Simulation summary

With r2SCAN-D4/SMD//B3LYP-D4, we obtain for the aqueous cleavage of the Si-As bond of SiH2(OH)-AsH2 (a cluster model of arsenic-doped silicon) by HF2⁻ (3 extra explicit H2O, [etchant] = 1 M, associative pathway) (remark: this method missed its lab check; the change with temperature is unreliable) a log10 of the pseudo-first-order Eyring rate constant per bond in s⁻¹ at 80 °C and 1 mol/L etchant of 5.2. With r2SCAN+rVV10, we obtain for a free-standing (101) slab of tetragonal (P42/nmc) ZrO2 with 5 cation layers (ε_∥ = -3% (biaxial), both faces clean, (hkl) in the 3.6 × 3.6 × 5.2 Å setting) (remark: this method missed its lab check) a percent change in the distance between cation planes 1 and 2 with respect to the bulk (counting inward from each surface and averaging the two) of -7.4 % and a percent change in the distance between cation planes 2 and 3 with respect to the bulk (counting inward from each surface and averaging the two) of -5.5 %. Calculations on the reaction HfI4 → HfI4* (between the inhibitors) at a full inhibitor layer of (dimethylamino)trimethylsilane (bound by SiMe3(NMe2) + H* → SiC3H9* + C2H7N; 2.5 per nm²), less one molecule per cell, on a-HfO2 (6.7 OH/nm²) (10 Pa gas pressure, 1.19 nm² cell) with transition-state theory on rev-vdW-DF2//r2SCAN+rVV10 (remark: not checked against measurements; a higher saddle may lie on the way; a lower path may exist; from a constrained structure, not a true saddle; one patch of a glass that a learned potential made; the top may be a constrained point on the way into the layer; with estimated vibrations) yield a log10 of the rate constant from the adsorbed state in s⁻¹ at 250 °C of 7.0. Calculations on amorphous In-Ga-Zn oxide (In:Ga:Zn = 2:3:1) with r²SCAN (remark: a learned potential made the glass) yield a mean O coordination number of 3.34. Calculations on an O atom (bonded to 3 Ga; 3.85 Å from the defect) at interstitial H (charge +1; as a hydroxyl; nearest metals Ga at 2.5 Å, In at 2.6 Å, Zn at 2.7 Å, Ga at 2.9 Å and Ga at 3.3 Å) in amorphous InGaZnO_x (In/Ga/Zn molar ratio 1/3/2) with HSE06 on r2SCAN geometries (remark: such values missed their lab check; a learned potential made the glass) yield a ¹⁷O QCC (C_Q) of 5.97 MHz. Calculations on substitutional vanadium on the zinc site in GaInO4Zn (space group R3m, no. 160) with DD-RSH-CAM (remark: this method missed its lab check on levels) yield a full width at half maximum of the emission band at 300 K for electron capture at charge +3 of 0.84 eV. Calculations on c-C(CH2CH3)CH2CH2CHCH/Ru(10-15) with optB88-vdW//rev-vdW-DF2 (remark: the same calculation in rev-vdW-DF2 missed its lab check) yield an E_f (vs. CH4(g), H2(g)) of 3.94 eV. Calculations on the surface reaction RhCl2_ads → RhCl_ads + Cl_ads on Rh(211) with 3.7 × 10¹⁴ cm⁻² of preadsorbed Cl (slab area 1.07 × 10⁻¹⁴ cm² per cell) with harmonic transition-state theory on optB88-vdW//rev-vdW-DF2 (remark: the same calculation in rev-vdW-DF2 missed its lab check on clean surfaces' barriers) yield a log10 of the forward rate coefficient in s⁻¹ at 200 °C of 9.0, a log10 of the forward rate coefficient in s⁻¹ at 300 °C of 9.6, a log10 of the forward rate coefficient in s⁻¹ at 400 °C of 10.1 and a common logarithm of the rate constant of the back reaction in s⁻¹ per site, at 300 °C and unit coverages of 10.0. With r2SCAN+rVV10 with HSE06 band edges, we obtain for titanium at an interstitial site (Ti_i) in TeZn (growth conditions chosen to minimise the dopant's formation energy, Ti chemical potential -0.75 eV referenced to the element) (remark: a lower state may be missing; not checked against measurements) a formation energy at the VBM for charge state +2 of 0.12 eV, a formation energy at the VBM for charge state +1 of 0.86 eV and an E_form (E_F at midgap) of 2.02 eV. With optB88-vdW//r2SCAN+rVV10, we obtain for the reaction O-H* + Hf(NMe2)4 → O-Hf(NMe2)3* + HNMe2 (Hf(NMe2)4 = tetrakis(dimethylamido)hafnium) at a full inhibitor layer of (3-aminopropyl)triethoxysilane (bound by APTES + H* → SiC7H18NO2* + C2H6O; 1.4 per nm²) on a-SiO2 (4.1 OH/nm²) (1.45 nm² of surface per supercell) (remark: not checked against measurements; from a constrained structure, not a true saddle; one patch of a glass that a learned potential made; the slab has a lower form) an apparent barrier (transition state vs. separated reactants) of -0.55 eV and an E_a from the adsorbed state of 0.41 eV. Calculations on the reactant-complex minimum on the gas-phase potential energy surface for HfCl4 + HOSiH2OSiH2OH → Hf(OSiH2OSiH2OH)Cl3 + HCl (singlet; path: direct proton transfer from the second OH; second reactant: a molecular model of a pair of neighbouring silanols; surface modeled: silica) with r2SCAN-D4//ωB97X-D3(BJ) (remark: not checked against measurements) yield a ΔH_298 with respect to the isolated reactants of -113.8 kJ mol⁻¹. Calculations on Sn on P's site in zinc-blende AlP (space group F-43m) (charge -1, no free-carrier scattering, 1e20 defects/cm³, 300 K, relaxation-time approximation) with HSE06 (partly with r2SCAN force constants) + T-matrix and Boltzmann transport (remark: the same calculation in r2SCAN missed its lab check on dopants that give free carriers; the defect's scattering is probably a little low) yield a cut-off frequency below which phonon modes account for 50% of the lattice heat conduction of 3.6 THz and a Λ_ph at 50% cumulative κ_ph of 93 nm.